Computed values

Cu4OI2 (space group Cm); r2SCAN+rVV10; density: 6.01 g/cm³; energy above competing phases: 53 meV/atom; cohesive energy: 3.47 eV/atom
MnRu3Si6 (space group #116); r2SCAN; volume: 13.5 Å³ per atom
Mg2ZrO3 (space group #119); r2SCAN (remark: the magnetic order is undecided); net moment: 0.06 μB per atom
BiRh3S6 (space group P-1); a learned potential, on a structure that the potential relaxed and DFT didn't; volume by a learned potential, on a structure that it relaxed and DFT didn't: 17.60 Å³ per atom; formation energy by a learned potential, on a structure that it relaxed and DFT didn't: -0.372 eV per atom; energy above rivals by a learned potential, on a structure that it relaxed and DFT didn't: 151 meV per atom